Calculated properties

the reaction Rh(acac)(cod)* → Rh(acac)* + cod* on Rh(211) precovered with 5.6 CH3 per nm² (1.78 nm² cell, acac: acetylacetonate, cod: 1,5-cyclooctadiene) was studied in harmonic transition-state theory on r²SCAN+rVV10//rev-vdW-DF2 (remark: the same calculation in rev-vdW-DF2 missed its lab check on clean surfaces' barriers; the layer rearranges into a higher form than its reference, and a lower one may exist; a lower path may have been missed; DFT didn't follow the whole path; the slab's lower magnetic state isn't used; may be too fast, as any rise to the separated fragments isn't counted), where its log10 of the forward rate constant in s⁻¹ (200 °C) equals -20.1, its log10 of the forward rate constant in s⁻¹ (300 °C) equals -14.4, its log10 of the forward rate constant in s⁻¹ (400 °C) equals -10.4 and its log10 of the reaction probability per collision from the gas (300 °C, if the layer doesn't block it) equals -19.8.